## Ta2ReNi2 (I4/mmm, no. 139)
r²SCAN results
crystallographic density Dx: 15.53 g/cc
energy above the convex hull of competing phases: 21 meV atom⁻¹
E_coh per atom: 6.93 eV per atom
electronic DOS g(EF): 0.42 per eV per atom

## K5V10O4F17 (Cmm2, no. 35), transition: Néel
r²SCAN+U linear response results
Curie-Weiss temperature from linear response: -745 K